crystal  space group  system  functional  elastic stiffness c33 [GPa]  elastic stiffness c44 [GPa]  isotropic Poisson ratio (VRH)  isotropic aggregate VP [km s⁻¹]  transverse elastic wave velocity in the polycrystal [km s⁻¹]  elastic-constant Debye temperature TD [K]
Sc3Pd2Al4  P-6, No. 174  in the unit cell of Sc3Pd2In4  DFT (r2SCAN)  80.88  59.16  0.188  5.172  3.207  385.2